Calculated properties

crystal & space group & theory & computed E_g [eV] \\
\hline
Sn4SeTe3 & P2/c & rev-vdW-DF2 & 0.00 \\